DFT results

Q: What does transition-state theory on RPBE//r²SCAN+rVV10 give for the etch step (*O)SiF(CH3)2 + H2O(g) → *OH + SiF(CH3)2(OH)(g) (H2O breaking the last Si-O back bond) on α-cristobalite SiO$_{2}$ cut along the (101) plane and hydroxylated to 4.9 Q³ Si–OH groups per nm² (lateral cell size: 1.63 nm²) (remark: r2SCAN+rVV10 missed its lab check on barriers)?
A: The log10 reaction rate (s⁻¹ per free site, from gas, 1 Torr, 25 °C) is -21.4, the log10 reaction rate (s⁻¹ per free site, from gas, 1 Torr, 250 °C) is -11.5, the log10 reaction rate (s⁻¹ per free site, from gas, 1 Torr, 600 °C) is -6.1 and the decadic logarithm of the barrier-crossing rate constant in s⁻¹ from the adsorbed state at 25 °C is -13.2.